We ran GGA-PBEsol on Mn on Al's site in B2 RuAl (Pm-3m) (remark: not checked against measurements) and found that its V_rel is -1.2 Å^3, its local magnetic moment on the solute atom is 2.4 μ_B, its change in total magnetic moment due to the defect is 2.3 μ_B, its biaxial strain coefficient of the formation energy, (001) plane, tensile strain positive is 18 meV/% and its strain coefficient of the formation energy for uniaxial stress along [100], tension positive is 6 meV/%. When a free-standing (110) film of 12 cation layers cut from rock salt (Fm-3m) GaN (bare) is calculated with r2SCAN+rVV10 (remark: not checked against measurements; it may have no barrier to the lower form; only metastable), the surface stress σ_s parallel to the 2.98 Å side of the cell (+ tensile, − compressive) is -14.85 N/m, the in-plane surface stress normal to the 2.98 Å lattice vector (positive = tensile) is -8.43 N/m and the absolute in-plane shear surface stress parallel to the 2.98 Å cell edge is 2.13 N/m. When the gas-phase dissociative ionization e⁻ + Si2Br6 → SiBr3⁺ + SiBr3 + 2 e⁻ (parent molecule: hexabromodisilane) is calculated with B2GP-PLYP-D3(BJ)//ωB97X-D3(BJ) (remark: not checked against measurements), the thermodynamic threshold energy at 0 K is 10.73 eV. When inward diffusion of O at the Ru(0001) surface (1.7 O atoms/nm², from its most stable site up to 2.15 Å deep to that 2.15 to 4.3 Å deep) is calculated with RPBE + harmonic transition-state theory on rescaled rev-vdW-DF2 geometries and vibrations, the rate constant at 200 °C expressed as log₁₀(k/s⁻¹) is -13.1, the rate constant at 300 °C expressed as log₁₀(k/s⁻¹) is -8.6 and the rate constant at 400 °C expressed as log₁₀(k/s⁻¹) is -5.3. We ran PBE0-D3(BJ)/SMD//B3LYP-D4 with no outer waters on the aqueous conversion of [Y(C3H2O4)(H2O)5]⁺ (capped trigonal prismatic, singlet, ligand bound by 2 carboxyl O) to [Y(C3H2O4)(H2O)7]⁺ (square antiprismatic, singlet, ligand bound by 1 carboxyl O) (balanced by liquid water; ligand, in any protonation state: malonate) (remark: not checked against measurements) and found that its change in standard Gibbs free energy at 25 °C is 18.3 kJ/mol. We ran r2SCAN meta-GGA on the coherent twin boundary on (111) in InP (F-43m) (a rotation twin, under 3% tensile strain along the plane's normal, counting the work against that constant stress) (remark: not checked against measurements) and found that its planar fault energy is 7.0 mJ/m². We ran PBE0-D3(BJ)//ωB97X-D3(BJ) on the gas-phase dissociative ionization e⁻ + Fe(dmbd)(CO)2 → Fe(CO)2 + dmbd⁺ + 2 e⁻ (dmbd: 2,3-dimethylbutadiene) (remark: not checked against measurements; a ground state's spin is unsure) and found that its thermodynamic threshold energy at 0 K is 10.31 eV. When acid hydrolysis of the Si–N bond of Si(NH₂)₂-NH in the Si(NH₂)₂NH(SiH₂NH) ring (silicon nitride cluster model) with H₃O⁺ in aqueous solution (1 M etchant, 3 more waters treated explicitly, associative channel) is calculated with PBE0-D3(BJ)/SMD//B3LYP-D4 (remark: this method missed its lab check; the change with temperature is unreliable; probably overstates the barrier, as another protonated group would leave first; ωB97M-V's Si-N barriers are far below those from measured etch rates), the log10 of the per-bond transition state theory rate in s⁻¹ at 80 °C in 1 M etchant is 9.9 and the log10 of the per-bond transition state theory rate in s⁻¹ at 160 °C in 1 M etchant is 9.6. We ran HSE06 on r2SCAN geometries on an O atom (bonded to 1 In, 1 Ga and 1 Zn; 3.22 Å from the defect) at an O vacancy holding two H (charge +2; as one H on metal and a hydroxyl; the missing O was bonded to 2 In and 1 Zn; nearest metals In at 2.0 Å, Zn at 2.5 Å, Zn at 2.8 Å, Zn at 3.7 Å and Ga at 4.0 Å) in amorphous InGaZnO4 of low density (4.75 g/cm³) (remark: such values missed their lab check; a learned potential made the glass; includes a lasting rearrangement of the glass) and found that its ¹⁷O C_Q is 6.07 MHz. When the third transition state in the aqueous cleavage of the Si-O bond of Si(OH)2F-OSi(OH)3 (a cluster model of SiO2) by two HF (3 further explicit waters, etchant at 1 mol/L, its parts already together, associative path; at this point: Si-O breaks) is calculated with ωB97M-V/SMD//B3LYP-D4, the Wiberg bond order between the central Si and the leaving O is 0.21, the intrinsic atomic orbital partial charge on the central silicon atom is 2.02 e and the IAO partial charge of the leaving oxygen atom is -0.89 e. When the dissociation of gaseous FeF into Fe and F atoms is calculated with B2GP-PLYP-D3(BJ)//ωB97X-D3(BJ) (remark: not checked against measurements; a ground state's spin is unsure), the bond dissociation energy at 0 K is 4.59 eV. When La on Hf's site next to interstitial H in HfZrO4 (Pc) (polar orthorhombic phase, Hf and Zr in alternate (001) planes, charge 0, C1 symmetry) is calculated with HSE06 at r2SCAN's lattice, the length of the defect's H-O bond is 0.969 angstrom and the H···O distance from the defect H atom to the nearest acceptor it points toward is 1.928 angstrom. We ran PBE0-D3(BJ) on gaseous CoCl2(NMe3) and found that its shortest Co-Cl distance, centre to ligand is 2.141 angstrom, its longest cobalt-chlorine distance from centre to ligand is 2.160 angstrom, its r(Co-N) between the central atom and the ligand is 2.076 angstrom, its q_IAO of the central Co is 1.17 e and its Q_Bader of the central Co is 1.16 e. We ran HSE06 hybrid DFT on a Kᵢ center in monoclinic hafnium oxide (P2₁/c, no. 14) (remark: the carriers may be the host's own; a lower state may be missing; this method missed its lab check on levels) and found that its zero-phonon line (ZPL) for hole capture at q = 0 is 5.24 eV, its reorganisation energy λ for hole capture by a centre of charge 0 is 0.57 eV, its mean phonon energy of the q → q + 1 hole-capture transition with q = 0 is 68 meV, its Huang–Rhys factor (lower bound) for hole capture in the 0 charge state is 8.4, its crossing-point barrier for nonradiative multiphonon hole capture by the center in charge state 0 is 9.61 eV and its emission peak energy for radiative hole capture in charge state 0 is 4.68 eV. We ran PBEsol on r2SCAN+rVV10 geometries on a free-standing wurtzite (P6_3mc) AlN(0001) slab with 3 cation layers (2×2 supercell, 3 OH⁻ adsorbed on the positive surface and as many H⁺ on the negative surface per 33 Å² cell) (remark: not checked against measurements; sensitive to the arrangement of H) and found that its difference in vacuum energy level, positively poled face minus negatively poled face is 0.83 eV. We ran DD-PBE0 on one F atom replacing one O atom in amorphous In-Zn oxide (In:Zn atomic ratio 1:2) (remark: a learned potential made the glass; not checked against measurements; some sites trap no further electrons; some of its traps are shallow in r2SCAN, and may ionise in a larger cell) and found that its σ of ε(+1/-1) over sites is 0.41 eV. We ran r2SCAN+rVV10 on the removal of one surface atom as Co(g) on initially bare CoSi2(111), ending in a Si-Co-Si trilayer, after adsorbing 12.8 H per nm² (periodic surface cell, 1.10 nm² in area) (remark: not checked against measurements; an upper bound) and found that its minimum removal energy over the sites sampled, any ligands coming from the surface is 5.97 eV. When H_i defect in amorphous In-Ga-Zn oxide, cation ratio In:Ga:Zn = 2:1:2 (number of atoms: 161, sample index: 4, Fermi level: CBM, reference: ½H₂) is calculated with HISS (remark: a learned potential made the glass; the activation energy is too high, to judge by measurements; corrected for the glass's own relaxation), the E_f + E_m (lowest formation energy, long-range migration barrier), q = +1 is 0.12 eV. We ran r2SCAN+rVV10//rev-vdW-DF2 on SiH₃SiH₂SiH₂ on (010)-oriented NiSi with a mixed Ni/Si terminating layer (crystal axes chosen so that b < a < c) (remark: the same calculation in rev-vdW-DF2 missed its lab check) and found that its E_f (vs. SiH₄(g), H₂(g)) is -1.83 eV. When the band of the C-H stretch of CH bonded to two C and Hf (8 modes per cell) at the reacting site after the step N-H* + Hf(MeCp)2Me(OMe) → N-Hf(MeCp)2(OMe)* + CH4 on β-Si₃N₄(0001) with surface densities of 6.0 nm⁻² for NH₂ and 6.0 nm⁻² for NH (computational cell 1.5 nm² in area) is calculated with GGA-PBEsol (remark: not checked against measurements; the product may have lower forms; rough, from few k-points), the I_IR per cell (in-plane, x + y) is 77 km/mol. We ran PBE0-D3(BJ) on gaseous Hf(NMe2)3(OAc) and found that its shortest Hf-N distance, centre to ligand is 2.023 angstrom, its longest hafnium-nitrogen distance from centre to ligand is 2.035 angstrom, its shortest Hf-O distance, centre to ligand is 2.223 angstrom, its longest hafnium-oxygen distance from centre to ligand is 2.242 angstrom, its q_IAO of the central Hf is 1.47 e and its Q_Bader of the central Hf is 2.52 e. When inward diffusion of C at the stepped Mo(321) surface (1.8 C atoms/nm², from its most stable site on the surface to that up to 2.15 Å deep) is calculated with rev-vdW-DF2, the overall energy barrier without zero-point correction is 1.78 eV, the zero-point energy correction to the barrier is -0.01 eV and the ν_0(300 °C) is 6.6e+12 s⁻¹. We ran HSE06 ΔSCF on r2SCAN geometries on an O atom (neighbours Ga at 1.84 Å (which has 5 O), In at 2.10 Å (5 O), In at 2.14 Å (6 O)) in amorphous In-Ga mixed oxide with a molar In-to-Ga ratio of 1:1 (quenched sample no. 2, free of defects) (remark: not checked against measurements; a learned potential made the glass) and found that its O 1s binding energy relative to the average for oxygen in the defect-free film is 0.11 eV. When the reaction O-H* + AlCl3 → O-AlCl2* + HCl (first ligand exchange) on α-cristobalite SiO₂(101) with 4.9 single Si-OH groups per nm² (slab model with a 1.63 nm² lateral cell) is calculated with ωB97M-V//r2SCAN+rVV10 with a CCSD(T) cluster correction (remark: r2SCAN+rVV10 missed its lab check on barriers; a lower path may exist), the energy barrier measured from the adsorbed state is 0.63 eV, the energy of the transition state above the separated reactants is -1.04 eV, the E_b,rev referenced to the adsorbed products is 0.64 eV and the overall reaction barrier, maximum energy rise from any state to a subsequent state, including product desorption is 0.70 eV. We ran optB86b-vdW on a 4-layer stack of H-MoTe2 in AbA BcB CaC BcB stacking (stacking sequence read from the bottom up, capital letters denote anions) (remark: not checked against measurements) and found that its lattice constant a (taken from the isolated layer and kept fixed) is 3.518 angstrom, its layer-layer binding energy per vdW interface is 24.89 meV/Å², its electrostatic potential jump from the vacuum below to the vacuum above is -57.2 mV and its vertical 2D polarization (up is positive) is -0.506 pC/m. We ran ωB97X-D3(BJ) on the gas-phase transition state leading from MoOCl₄ and cyclic OSiH₂OSiH₂OSiH₂ to MoO(OSiH₂OSiH₂OSiH₂Cl)Cl₃ (singlet path; second reactant: a molecular model of a siloxane ring of three Si; surface modeled: silica) and found that its bond-breaking Mo···Cl distance is 2.63 angstrom, its Mayer bond index of the breaking Mo···Cl bond is 0.54, its bond-breaking Si···O distance is 1.97 angstrom, its Mayer bond index of the breaking Si···O bond is 0.47, its Mo···O separation in the nascent bond is 2.00 angstrom and its Mo–O Mayer bond order (forming bond) is 0.52. We ran HISS on an S vacancy with added 2 F near the interface of amorphous SiO2 on monolayer MoS2 (1.5 Å from interface 1 in monolayer MoS₂) (remark: one site in one model; a metastable level in HSE06; the same calculation in HSE06 missed its lab check) and found that its Fermi level at the +2/+1 charge-state crossover, relative to the monolayer MoS₂ VBM is 0.32 eV. We ran PBEsol at r2SCAN's lattice on a nearest-neighbor Mg_Ga–C_O pair in beta-gallium oxide (C2/m, no. 12) (q = +2, 6-coordinate Ga and 3-coordinate O sites, point group C1) and found that its mean C–O distance (defect C to 2 O neighbours) is 1.388 angstrom. We ran transition-state theory with Eckart tunneling on ωB97M-V//ωB97X-D3(BJ) on the protolytic elimination of CH₃CHCH₂ from Rh(CH₂CHCH₂)₃ + HCOOH to form Rh(CH₂CHCH₂)₂(HCOO) in the gas phase (remark: this method missed its lab check on rates; part of the path wasn't followed, so the barrier may be higher) and found that its high-pressure-limit log₁₀(reaction efficiency per collision) at 100 °C is -12.6, its high-pressure-limit log₁₀(reaction efficiency per collision) at 200 °C is -11.3, its high-pressure-limit log₁₀(reaction efficiency per collision) at 300 °C is -10.3 and its high-pressure-limit log₁₀(reaction efficiency per collision) at 400 °C is -9.6. When Sr₃In₁₁ (Immm, no. 71) (structure optimized with r2SCAN, axes chosen so that c > b > a) is calculated with LAK + Boltzmann transport with a constant mean free path (remark: not checked against measurements), the transverse orbital magnetoresistance ratio averaged over three axes for field times mean free path of 100 T nm is 6.4 %, the transverse orbital magnetoresistance ratio averaged over three axes for field times mean free path of 1000 T nm is 110 %, the relative resistivity change from orbital motion in a longitudinal magnetic field, averaged over three axes at Bℓ = 100 T nm is 3.5 % and the relative resistivity change from orbital motion in a longitudinal magnetic field, averaged over three axes at Bℓ = 1000 T nm is 42 %. We ran RPBE on the H₂O₂ + bare TiN(111) (Ti-terminated) system (coverage 1.08 per nm², reacted: split into 2 × OH (on Ti), 1 O-O bond opened) (remark: the same calculation in r2SCAN+rVV10 missed its lab check; the slab's magnetism is unchecked) and found that its E_ads for reactive adsorption from the gas phase (negative if exothermic) is -7.73 eV. When F adatom on freestanding monolayer 1T-SnS₂ is calculated with HSE06 hybrid DFT (remark: the same atoms are lower as another defect; not checked against measurements), the formation energy for charge state q = 0, with F₂ gas as the source is -0.51 eV.